Computed values

formula  space group  case  method  volume per atom [Å3/atom]
orthorhombic Co₃Al₂B₂  Cmmm, #65  -  HISS  9
triclinic MgCdTe₂  P1, #1  Cm order with 58% unlike pairs  HSE  35